* CdZn4O5 [No. 12]: PBEsol volume per atom 10.4 Å^3/atom